Computed values

formula	space group	functional	result
Be$_{19}$Rh$_{40}$Si$_{21}$	P4/mmm	DFT-r2SCAN	elastic shear modulus 107 GPa; Young modulus 282 GPa
CoPd$_5$Te	P4/mmm	DFT-r2SCAN	elastic shear modulus 50 GPa; Young modulus 135 GPa
MnO$_6$Ru$_2$	P$\bar{3}$1m	r2SCAN+U	elastic shear modulus 75 GPa; Young modulus 184 GPa
NiO$_3$V	Cc	r2SCAN+U	elastic shear modulus 91 GPa; Young modulus 236 GPa
K2O	I41/amd	DFT-r2SCAN	elastic shear modulus 4 GPa; Young modulus 12 GPa
Yb8CoBi3N3	P4/mmm	r2SCAN+rVV10	elastic shear modulus 47.8 GPa; Young modulus 117 GPa
MnNV	P4/nmm	DFT-r2SCAN	elastic shear modulus 131 GPa; Young modulus 315 GPa
orthorhombic CoSe2	Pnnm	DFT-r2SCAN	elastic shear modulus 52 GPa; Young modulus 132 GPa
FeGa$_2$Rh	I4/mmm	DFT-r2SCAN	elastic shear modulus 60 GPa; Young modulus 160 GPa
CoNi$_2$	P$\bar{3}$m1	DFT-r2SCAN	elastic shear modulus 104 GPa; Young modulus 270 GPa
MgAl2Se4	P-42m	r2SCAN+rVV10	elastic shear modulus 22 GPa; Young modulus 57 GPa
FeGeMnO$_4$	Pnma	r2SCAN+U+rVV10	elastic shear modulus 44.5 GPa; Young modulus 120 GPa
Al$_3$Co$_8$Fe$_4$P	P4/mmm	DFT-r2SCAN	elastic shear modulus 116 GPa; Young modulus 293 GPa
AlBBeN$_6$Si$_2$Zn	P1	DFT-r2SCAN	elastic shear modulus 167 GPa; Young modulus 408 GPa
copper germanate	P2$_1$/c	r2SCAN+U	elastic shear modulus 74 GPa; Young modulus 194 GPa
tribarium diantimonide	I$\bar{4}$2d	r2SCAN+rVV10	elastic shear modulus 16 GPa; Young modulus 40 GPa
FeMoO3	R3c	r2SCAN+U	elastic shear modulus 74 GPa; Young modulus 199 GPa
Mn$_2$N$_3$Si	Cmc2$_1$	DFT-r2SCAN	elastic shear modulus 63 GPa; Young modulus 168 GPa
AsCaFeO$_5$	P2$_1$2$_1$2$_1$	r2SCAN+U	elastic shear modulus 47 GPa; Young modulus 119 GPa
Co4Fe8V3O18(PO4)3	C2	r2SCAN+U	elastic shear modulus 60 GPa; Young modulus 158 GPa
LiBa2BrO6	Fm-3m	DFT-r2SCAN	elastic shear modulus 48 GPa; Young modulus 122 GPa
B$_3$CoMn	Cmcm	DFT-r2SCAN	elastic shear modulus 165 GPa; Young modulus 404 GPa
MnO$_3$Tc	C2/c	r2SCAN+U	elastic shear modulus 61 GPa; Young modulus 163 GPa
rhodochrosite (manganese carbonate)	R$\bar{3}$c	r2SCAN+U	elastic shear modulus 47 GPa; Young modulus 124 GPa
CsInPo$_2$	I4/mcm	r2SCAN+rVV10	elastic shear modulus 10.3 GPa; Young modulus 25.8 GPa
BrI$_2$La$_2$	C2/m	r2SCAN+D4	elastic shear modulus 10 GPa; Young modulus 26 GPa
Al$_2$Fe$_4$MoTa	P4/mmm	DFT-r2SCAN	elastic shear modulus 105 GPa; Young modulus 257 GPa
Hf3V2C2	I4/mmm	DFT-r2SCAN	elastic shear modulus 101 GPa; Young modulus 251 GPa
MgO$_2$V	C2/m	r2SCAN+U	elastic shear modulus 118 GPa
CeSm2Ru2	C2/c	DFT-r2SCAN	elastic shear modulus 26 GPa; Young modulus 69 GPa
lead dioxide	Fm$\bar{3}$m	r2SCAN+rVV10	elastic shear modulus 34 GPa; Young modulus 97 GPa
MgSiF6	P-31c	DFT-r2SCAN	elastic shear modulus 53 GPa; Young modulus 129 GPa